Simulation summary

bare monoclinic HfO2(-111), Cl atom (in Cl3Si; bonded to Si, and to Hf of the surface) of the adsorbed product of the step SiCl4 → SiCl3* + Cl*, coverage 0.76 per nm²; r2SCAN+rVV10 (remark: the product may have lower forms); Cl–Si bond length: 2.09 angstrom; Cl(adsorbate)-Hf(surface) bond distance: 2.95 angstrom; z coordinate relative to the highest non-hydrogen atom of the slab without adsorbate: 1.7 angstrom